First-principles data

formula & symmetry & method & remark & result \\
\hline
Hg8MnP14S & #8 & r2SCAN+rVV10 & - & magnetic moment 0.00 μB/atom \\
AsDy15O24 & #1 & HSE06 & 4f levels left out & calculated band gap 4.71 eV \\